DFT results

We ran r²SCAN+U on NiGeTeO6 (space group P-31c) and found that its density is 6.19 g/cm³ and its energy above competing phases is 18 meV/atom. We ran r²SCAN on Nb2Te (space group P4/nmm, #129) and found that its shear modulus is 28 GPa and its Young's modulus is 71 GPa. When Ag2ZnSiS4 (space group Pc, #7) is calculated with G0W0@r²SCAN, the calculated band gap by G0W0 is 3.13 eV. Experiment gives it an optical gap of 3.28 eV. When PbMg17Zn18Se18S18 (space group P3m1, #156) is calculated with HSEsol, the calculated band gap with spin-orbit coupling is 2.23 eV, the density is 3.86 g/cm³ and the energy above competing phases is 55 meV/atom.